First-principles data

| Formula | System | Method | Remark | Principal ⁸⁷Sr hyperfine value (smallest in size) [MHz] | Principal ⁸⁷Sr hyperfine value (middle in size) [MHz] | Principal ⁸⁷Sr hyperfine value (largest in size) [MHz] |
|---|---|---|---|---|---|---|
| tetragonal SrTiO3 | ruthenium substitutional on titanium (Ru_Ti), charge +2, spin 1, about C1 symmetry, nucleus: Sr with 12 O at 2.65 to 2.86 Å, 3.4 Å from the atom with the most spin | HSE06 | some of the distortion may be the host's own; the isotropic part lacks core polarization | -0.51 | -0.62 | -1.12 |